First-principles data

According to DFT (r2SCAN), Zr4NbNi5Sn5 (space group R3m) has an average imaginary part of the interband relative permittivity (800–2500 nm) of 3.0.